Computed values

compound & symmetry & theory & result \\
\hline
CoNb2Zr & P2_1/m & r²SCAN & net spin moment 0.0 μB per atom \\
Br9TaTe & P2_1/m & r2SCAN+rVV10 & formation energy per atom -0.8 eV per atom \\
IrRuSnZr & I-4m2 & r²SCAN & atomic volume 17 Å^3/atom \\
La3ZnAlS7 & P63 & r²SCAN & atomic volume 23 Å^3/atom \\
Rh3Zn3Ga & Cmmm & r²SCAN & Ga 4p orbital occupancy per atom 2.4; centre of gravity of the occupied Ga 4p states with respect to the Fermi energy -3.68 eV \\
AgAu2La & Pmmn & r²SCAN & average Bader charge of La 1.69 e; average Bader charge of Ag -0.09 e; average Bader charge of Au -0.80 e \\
ZrTiSe4 & C2/m & r2SCAN+rVV10 & formation energy per atom -1.4 eV per atom \\
Gd3MoO7 & Pnma & HSE & calculated energy band gap 1.5 eV \\